Q: What does rev-vdW-DF2 give for decomposition of adsorbed Ir(CH2CHCH2)(CO)3 to adsorbed Ir(CH2CHCH2)(CO)2 and adsorbed CO on the Ir(100) surface (remark: it probably has a faster way to split)?
A: The d(Ir–C) at the transition state for the bond being cleaved is 2.50 angstrom, the ν_imag of the transition state (magnitude, slab frozen) is 112 cm-1, the Q_ads^TS (Bader, net) is -0.26 e and the ΔE_ZPE‡ for the forward reaction is -0.03 eV.